First-principles data

Crystal & Case & Functional & Remark & E$_a$,des of the gaseous product at 250 °C (Arrhenius) [eV] & 250 °C desorption rate constant of the gaseous product, as log10(k/s⁻¹) \\
\hline
chlorinated monoclinic HfO$_2$(-111) surface with 2.3 terminal and 6.9 bridging Cl atoms per nm² & reaction Ru(tmm)(CO)3 → Ru(tmm)(CO)2* + CO (Ru(tmm)(CO)3 = tricarbonyl(trimethylenemethane)ruthenium), 1.31 nm² supercell, gas pressure 10 Pa & transition-state theory on HSE06-D3(BJ)//r²SCAN+rVV10 & not checked against measurements; includes the strain of a crowded layer & 0.16 & 12.4 \\